HfZrGe2 (R-3m), neutral Zr vacancy, 28-atom cell, from the pure elements by PET-OMat-S (machine-learned potential) → ΔE_f 3.66 eV
epsilon-Ti2N (P42/mnm, no. 136), neutral vacant titanium site (Va(Ti)), 24-atom simulation cell, Ti-rich chemical potentials by LDA (remark: doubtful: it includes the strain energy of another functional's geometry) → ΔE_f 4.43 eV
tetragonal GaRh6Hf (P4/mmm, no. 123), neutral oxygen in an interstitial position (O(i)), relative to the pure elements, supercell of 32 atoms by rev-vdW-DF2 (remark: doubtful: it includes the strain energy of another functional's geometry) → ΔE_f -1.16 eV
tetragonal BiSnLa6 (P4/mmm, no. 123), neutral tin on the bismuth site (Sn(Bi)), relative to the pure elements, supercell of 32 atoms by LDA (remark: doubtful: it includes the strain energy of another functional's geometry) → ΔE_f 0.31 eV
orthorhombic AlNiScO4 (Imma, no. 74), neutral scandium on the nickel site (Sc(Ni)), relative to the pure elements, supercell of 28 atoms by r2SCAN+rVV10 (remark: not the ground state; doubtful: it includes the strain energy of another functional's geometry) → ΔE_f -4.24 eV
monoclinic Nb4TaSe2S2 (C2/m, no. 12), neutral tantalum on the selenium site (Ta(Se)), relative to the pure elements, supercell of 27 atoms by PBEsol → ΔE_f 4.00 eV
tetragonal Cu4Sr2GeAs3 (P-4m2, no. 115), neutral native arsenic interstitial (As(i)), relative to the pure elements, supercell of 30 atoms by PET-OMat-S (machine-learned potential) → ΔE_f 2.82 eV
monoclinic Al5In3N8 (Cm, no. 8), neutral vacant nitrogen site (Va(N)) (site 1 of 8), relative to the pure elements, supercell of 48 atoms by PET-OMat-S (machine-learned potential) → ΔE_f 1.87 eV
trigonal V3TiC2Ge2 (P3m1, no. 156), neutral vacant vanadium site (Va(V)) (site 3 of 3), relative to the pure elements, supercell of 32 atoms by LDA (remark: doubtful: it includes the strain energy of another functional's geometry) → ΔE_f 3.62 eV
Na6OTe2 (P-3m1), neutral Te vacancy, 27-atom cell, from the pure elements by r2SCAN → ΔE_f 4.34 eV
Hf3Ta4C7 (C2/m), neutral Ta vacancy (site 2 of 2), 42-atom cell, from the pure elements by AM05 (remark: doubtful: it includes the strain energy of another functional's geometry) → ΔE_f 5.13 eV
tetragonal InZn4Ag3La2 (P-4m2, no. 115), neutral vacant silver site (Va(Ag)) (4-fold site), relative to the pure elements, supercell of 30 atoms by MACE-MPA-0 (machine-learned potential) → ΔE_f 0.92 eV